formula & space group & system & theory & result \\
\hline
Na$_4$GaICl$_4$ & C2/m, monoclinic & - & r2SCAN & maximum phonon frequency at Γ (simulation cell) 197.3 cm-1; mixing enthalpy with respect to C2/m Na$_4$GaI$_5$ and C2/m Na$_4$GaCl$_5$ 27.37 meV/atom \\
TaTiSi$_2$C$_4$ & P3m1, trigonal & - & PBEsol & heat of formation -0.07 eV/atom \\
CsHgSb & R3m, rhombohedral & - & r2SCAN & heat of formation -0.42 eV/atom \\
Ba$_2$SrSeO$_6$ & Fm-3m, cubic & on the lattice of Ba2CaSeO6 & HSE06 & computed minimum direct energy gap 5.333 eV \\